DFT results

crystal	space group	case	method	remark	result	experimental value
Ba2 La1 O6 Sb1	Fm$\bar{3}$m	in the Ba$_2$HoSbO$_6$ lattice	PBEsol	-	mean nearest-neighbor separation 2.183 angstrom; average distance from the La site to its 6 nearest neighbors 2.248 angstrom	-
Hf3CN2	I4/mmm	-	PBEsol	-	cell volume per atom 11.7 Å³ per atom	-
Ge1 Ir4 Si1	P4/mmm	in the Ni$_4$GeSi lattice	PBEsol	without LO-TO splitting	highest phonon wavenumber at q = 0 (without LO–TO splitting) 558 cm-1	-
Mg2Cd2SeS3	Pmm2	-	PET-OMat-S (machine-learned potential)	-	cell volume per atom 20.2 Å³ per atom	-
Al3 Rh1 Ru2	P4/mmm	-	HSE06	doubtful: it includes the strain energy of another functional's geometry	ΔE$_f$ -1.04 eV atom⁻¹	-
As4 Ga1 In5 Sb2	C222	-	HSE06	doubtful: the gap is so narrow that the bands may be inverted	electron effective mass m* 0.02 m0	-
rhombohedral BTO	-	-2.4% [1$\bar{1}$00] uniaxial strain, lateral dimensions fixed	ωB97X	-	calculated smallest direct gap 8.726 eV	unstrained BaTiO3 (P4mm): smallest direct gap = 3.05 eV (298 K, optical absorption)
Ba1 Nb1 O6 Sb1	Cm	-	HISS	-	B$_0$ 93 GPa	-